{"formula": "amorphous SiO2 with 4.1 OH/nm²", "case": "reaction O-H* + Mo(C6H6)2 → O-Mo(C6H6)(C6H6·H)*, A = 1.45 nm², P = 10 Pa", "xc": "transition-state theory on HSE06-D3(BJ)//r2SCAN+rVV10", "remark": "r2SCAN+rVV10 missed its lab check on sticking probabilities; a lower path may exist; a structure isn't fully relaxed; one patch of a glass that a learned potential made; the product can fall back, so it assumes a further step that takes 1 s; the slab has a lower form", "log10 of the net rate per site in s⁻¹, ignoring competing reactions (150 °C)": -4.4, "log10 of the net rate per site in s⁻¹, ignoring competing reactions (250 °C)": -6.2, "log10 of the net rate per site in s⁻¹, ignoring competing reactions (350 °C)": -7.5, "log10 of the net rate per site in s⁻¹, ignoring competing reactions (450 °C)": -8.4}
{"formula": "amorphous Al2O3 with 7.2 OH/nm²", "case": "reaction Mo(CO)6 → Mo(CO)5* + CO at a full inhibitor layer of iodoethane (bound by EtI + H* → C2H5* + HI; 4.5 per nm²), less one molecule per cell,, A = 1.11 nm², P = 10 Pa", "xc": "transition-state theory on ωB97M-V//r2SCAN+rVV10", "remark": "not checked against measurements; an unconfirmed saddle; one patch of a glass that a learned potential made; the separated products may be too high; the slab has a lower form; with estimated vibrations", "log10 of the net rate per site in s⁻¹, ignoring competing reactions (150 °C)": -9.1, "log10 of the net rate per site in s⁻¹, ignoring competing reactions (250 °C)": -7.4, "log10 of the net rate per site in s⁻¹, ignoring competing reactions (350 °C)": -6.3}
{"formula": "bare W(110) slab", "case": "reaction Hf(NMe2)4 → C8H23HfN4* + H* (by C-H scission; Hf(NMe2)4 = tetrakis(dimethylamido)hafnium) at a full inhibitor layer of HCOOH (bound by HCOOH → CHO2* + ½ H2; 7.4 per nm²), A = 1.48 nm², P = 10 Pa", "xc": "transition-state theory on optB88-vdW//r2SCAN+rVV10", "remark": "not checked against measurements; assumes that the H is carried off; the inhibitors move aside, over an unknown barrier; with estimated vibrations", "log10 of the net rate per site in s⁻¹, ignoring competing reactions (150 °C)": -5.0, "log10 of the net rate per site in s⁻¹, ignoring competing reactions (250 °C)": -5.4, "log10 of the net rate per site in s⁻¹, ignoring competing reactions (350 °C)": -5.6}
{"formula": "amorphous HfO2 with 6.7 OH/nm²", "case": "reaction O-[C3H7Cl2Si]* + Hf(NMe2)4 → O-Hf(NMe2)3* + [C3H7Cl2Si]NMe2* (Hf(NMe2)4 = tetrakis(dimethylamido)hafnium) at a full inhibitor layer of trichloro(propyl)silane (bound by Si(nPr)Cl3 + H* → SiC3H7Cl2* + HCl; 2.5 per nm²), A = 1.19 nm², P = 10 Pa", "xc": "transition-state theory on optB88-vdW//r2SCAN+rVV10", "remark": "not checked against measurements; one patch of a glass that a learned potential made; other bonds change too; with estimated vibrations", "log10 of the net rate per site in s⁻¹, ignoring competing reactions (150 °C)": -25.1, "log10 of the net rate per site in s⁻¹, ignoring competing reactions (250 °C)": -21.6, "log10 of the net rate per site in s⁻¹, ignoring competing reactions (350 °C)": -19.4}